{"formula": "NiAuZn", "sg": "Cm", "xc": "r²SCAN", "elastic constant (C46) [GPa]": 7.5}
{"formula": "ZrNi2Ge2", "sg": "P4/nmm", "xc": "r²SCAN", "mean interband ε2 from 800 to 2500 nm": 29}
{"formula": "V2Ni8Pt", "sg": "C2/m", "xc": "r²SCAN", "mean Bader charge (V) [e]": 1.20, "mean Bader charge (Ni) [e]": -0.17, "mean Bader charge (Pt) [e]": -1.01}
{"formula": "C18H14AuCl2PS", "sg": "P-1, No. 2", "xc": "r2SCAN+rVV10", "energy above hull [meV/atom]": 168, "cohesive energy [eV/atom]": 5.02, "density [g/cm³]": 2.16, "formation energy with spin-orbit coupling [eV/atom]": -0.035}